Computed values

We ran r2SCAN+U fit to orders, Monte Carlo on BaFe2O4 (space group Cmc21) (transition: Néel) and found that its Néel temperature by the fit to orders is 724 K. In the lab, it shows a Néel temperature of 900 K.
We ran DFT-r2SCAN on BaBiCuF7 (space group P1) and found that its calculated least direct gap is 1.68 eV.
When S (space group P3121) is calculated with r2SCAN+D4, the energy of formation is 0.04 eV per atom. Measurements on S (monoclinic, P21/c) find a formation enthalpy of 0.3 kJ/mol, or 0.00311 eV/atom (298 K).
We ran r2SCAN+U+rVV10 on Li9ZnFe10Se12S8 (space group I-4) and found that its calculated band gap is 1.10 eV.
When InAlSnO4 (space group C2/m) is calculated with r2SCAN+rVV10, the density is 5.69 g/cm³, the energy above competing phases is 117 meV/atom, the cohesive energy is 5.22 eV/atom and the states at Fermi level is 0.04 per eV per atom.
When SrW3 (space group P-3m1) is calculated with DFT-r2SCAN (remark: the magnetic order is undecided), the net moment is 0.00 μB per atom.
We ran r2SCAN+U on VSbO4 (space group I41md) and found that its calculated least direct gap is 1.30 eV.
When CaZrTa2O6 (space group Pmmm) is calculated with r2SCANh, the net moment is 0.00 μB per atom.
We ran PBEsol+DMFT at 600 K on orthorhombic LaTiO3 (double counting: following, bands: pbesol, kelvin: 600) and found that its magnetic ions' share of the states at the poorer edge of the gap by DMFT, taken as 0 if there is no gap or a wide band sets it is 0.00 %.
When the (110) surface of Y3GeO7 (space group C2221) is calculated with DFT-r2SCAN (remark: may be polar), the surface energy is 0.78 J/m².
When Sr4Ni2O7 (space group Cmce) is calculated with r2SCAN+U, the density is 5.37 g/cm³ and the energy above competing phases is 17 meV/atom.
We ran DFT-r2SCAN on LiRhSn(21-30) (space group P63/mmc) (remark: perhaps lowered by a distortion) and found that its surface energy is 0.93 J/m².